{"formula": "gas-phase abstraction Al(CH3CH(CH3)O)(CH3)2 + F → Al(CH3CH(CH3)O)(CH2)(CH3) + HF", "xc": "ωB97X-D3(BJ)", "first product's Hirshfeld charge on aluminum [e]": 0.58, "r(F–H) for the bond formed in the second product [Å]": 0.93, "F-H Mayer BO (bond formed, product 2)": 0.97, "Hirshfeld charge on F in the second product [e]": -0.22}